Compound & Case & Theory & Remark & ⁶⁷Zn C_Q [MHz] \\
\hline
InGaZnO4 with an amorphous structure & Zn atom (bonded to 4 O; 3.77 Å from the defect) at an O vacancy holding one H (charge -1; as H on metal; the missing O was bonded to 1 In, 1 Ga and 1 Zn; nearest metals Ga at 1.8 Å, Zn at 2.1 Å, In at 2.6 Å, Zn at 2.7 Å and Zn at 3.3 Å) & HSE06 on r²SCAN geometries & such values missed their lab check; a learned potential made the glass; it may ionize in a larger cell; metals trap two of the electrons, and in HSE06 such forms are almost never as stable as charge +1; includes a lasting rearrangement of the glass; the sign means little, as η is near 1 & -16.5 \\